DFT results

## interface between ScNiSi and aluminum nitride (000-1)
r²SCAN with HSE06 band edges results
remark: this method failed its lab check
Schottky barrier Φ_n: 1.58 eV
Schottky barrier Φ_p: 4.03 eV

## lanthanum zirconate (110) (Fd-3m)/iridium(110) (Fm-3m) junction
r²SCAN+rVV10 results
remark: this method missed its lab check
static relative permittivity of the film normal to the interface: 27.9